Simulation summary

[DFT-r2SCAN] zinc-blende GaAs [F-43m], As on Ga's site next to Sn on Ga's site, charge +1: atoms-in-molecules (AIM) charge of one arsenic atom 1.8 Å from the defect's center = -0.56 e, atoms-in-molecules (AIM) charge of one arsenic atom 2.1 Å from the defect's center = 0.09 e, mean Bader charge on 2 As atoms at 2.6 Å from the defect centre = -0.49 e, atoms-in-molecules (AIM) charge of one arsenic atom 3.5 Å from the defect's center = -0.48 e, atoms-in-molecules (AIM) charge of one gallium atom 3.5 Å from the defect's center = 0.66 e, atoms-in-molecules (AIM) charge of one gallium atom 3.8 Å from the defect's center = 0.65 e
[DFT-r2SCAN] CuAu-I ordered In0.5Ga0.5As [P-4m2], nearest-neighbor V(Ga)–S(As) pair, In and Ga in alternate (001) planes (the real alloy is mostly random), charge -2: mean Bader charge on 2 As atoms at 2.9 Å from the defect centre = -0.53 e, atoms-in-molecules (AIM) charge of one arsenic atom 3.1 Å from the defect's center = -0.53 e, atoms-in-molecules (AIM) charge of one gallium atom 3.1 Å from the defect's center = 0.79 e, mean Bader charge on 2 In atoms at 3.2 Å from the defect centre = 0.81 e, mean Bader charge on 2 As atoms at 4.1 Å from the defect centre = -0.70 e, mean Bader charge on 2 In atoms at 4.2 Å from the defect centre = 0.67 e